DFT results

r2SCAN meta-GGA predicts that an interstitial nitrogen atom in cubic Rh [#225] (remark: not checked against measurements) has a ΔE_f relative to the most stable N site of 0.00 eV.
rev-vdW-DF2 predicts that the CHCO adsorbate on Mo(321) has a sum of net atomic Bader charges over the adsorbate of -1.60 e, a work function change upon adsorption at one adsorbate per 1.11 nm² of 0.08 eV and a highest harmonic vibrational frequency of the adsorbate of 2936 cm-1.